We ran transition-state theory on RPBE with r2SCAN+rVV10's prefactor on a single Cu adatom at an A-type step on Cu(111) with Mg in every other edge site (remark: the same calculation in r2SCAN+rVV10 missed its lab check on barriers; the adatom is metastable, as it's lower once it enters or rearranges the surface; the added element's arrangement is assumed; the prefactor is assumed, and may be tenfold off) and found that its exchange-mediated step-descent rate per path, 25 °C is 4.5e+08 s⁻¹, its exchange-mediated step-descent rate per path, 100 °C is 2.4e+09 s⁻¹, its exchange-mediated step-descent rate per path, 250 °C is 1.6e+10 s⁻¹ and its exchange-mediated step-descent rate per path, 400 °C is 4.8e+10 s⁻¹.